First-principles data

## SiGe (space group Pmma, No. 51)
PBEsol results
computed band gap: 0.30 eV
experimental value: Si0.5Ge0.5 (alloy, amorphous): optical gap 1.45 eV (film, hydrogenated a-Si,Ge:H, about 50 at.% Ge, glow discharge, Tauc plot)